At the DFT-PBEsol level, Cs5AuO2Te in P4/mmm shows a lowest ω<sub>opt</sub>(Γ) (< 0 if imaginary) of 31.02 cm-1.

At the rev-vdW-DF2 level, Ca<sub>3</sub>Y in Pm-3m shows a lowest ω<sub>opt</sub>(Γ) (< 0 if imaginary) of 114.6 cm-1.

At the DFT-PBEsol level, Hf3Si2 in P4/mbm (-3% biaxial strain in the (110) plane) shows a lowest ω<sub>opt</sub>(Γ) (< 0 if imaginary) of 103.4 cm-1.

According to DFT-PBEsol, NaAcPb2Se4 in I4/mmm, tetragonal has a lowest ω<sub>opt</sub>(Γ) (< 0 if imaginary) of 38.49 cm-1.

At the DFT-HSE06 level, MgLa<sub>2</sub>Y in P4mm (+1.6% equibiaxial strain in (001)) shows a lowest ω<sub>opt</sub>(Γ) (< 0 if imaginary) of 64.17 cm-1.

According to SevenNet-l3i5 (machine-learned potential), Cu4BP in P4/mmm has a lowest ω<sub>opt</sub>(Γ) (< 0 if imaginary) of 106.8 cm-1.

According to DFT-PBEsol, ScPtPd<sub>2</sub> in P4/mmm (under 15 GPa pressure) has a lowest ω<sub>opt</sub>(Γ) (< 0 if imaginary) of 150.4 cm-1.

According to DFT-HSE06, BeGaAlSe<sub>4</sub> in I-4 ((001) biaxial strain, ε<sub>∥</sub> = +1.6%, ε<sub>⊥</sub> = 0) has a lowest ω<sub>opt</sub>(Γ) (< 0 if imaginary) of 95.75 cm-1.

At the DFT-HSE06 level, HfSn<sub>2</sub> in Cmcm shows a lowest ω<sub>opt</sub>(Γ) (< 0 if imaginary) of 60.49 cm-1.

According to DFT-r2SCAN, HgScAu<sub>2</sub>Si<sub>2</sub> in P-6m2 has a lowest ω<sub>opt</sub>(Γ) (< 0 if imaginary) of 58.30 cm-1.

According to DFT-r2SCAN, Ca2LaRuO6 in P-1 (on the lattice of Ba2LaRuO6) (remark: doubtful: the cells may differ in a second way, such as a distortion that only some of them made, so their differences needn't come from the stated change) has a lowest ω<sub>opt</sub>(Γ) (< 0 if imaginary) of 103.8 cm-1.

At the r2SCAN+D3(BJ)-ATM level, potassium rubidium vanadium oxide (KRb2VO4) in I-42m, tetragonal (at a pressure of 2.5 GPa) shows a lowest ω<sub>opt</sub>(Γ) (< 0 if imaginary) of 19.99 cm-1, a relative permittivity ε<sub>r</sub> (electronic contribution, averaged over directions) of 2.736, a n<sub>∞</sub> (orientational average) of 1.654 and a n<sub>e</sub> − n<sub>o</sub> of -0.016.

According to DFT-r2SCAN, Ge<sub>3</sub>Sn<sub>6</sub>C in R3m has a lowest ω<sub>opt</sub>(Γ) (< 0 if imaginary) of 28.57 cm-1.

According to MACE-MPA-0 (machine-learned potential), Mn<sub>2</sub>CoSn in F-43m (-2% equibiaxial strain in (111)) has a lowest ω<sub>opt</sub>(Γ) (< 0 if imaginary) of 149.0 cm-1.

According to SevenNet-l3i5 (machine-learned potential), AsGa<sub>2</sub>Al<sub>2</sub>N<sub>5</sub> in R3m (using the InGa<sub>2</sub>Al<sub>2</sub>N<sub>5</sub> cell parameters) has a lowest ω<sub>opt</sub>(Γ) (< 0 if imaginary) of 37.33 cm-1.

At the DFT-r2SCAN level, Cs<sub>2</sub>Mg<sub>2</sub>PAs in P4mm shows a lowest ω<sub>opt</sub>(Γ) (< 0 if imaginary) of 58.43 cm-1, an average κ<sub>L</sub> at 300 K of 2.276 W/(m K), an in-plane (⊥ c) lattice thermal conductivity at 300 K of 2.985 W/(m K), a c-axis phonon thermal conductivity κ<sub>ph</sub> at T = 300 K of 0.856 W/(m K) and an isotropic average of the lattice thermal conductivity tensor at 300 K in the absence of isotopic disorder of 2.300 W/(m K).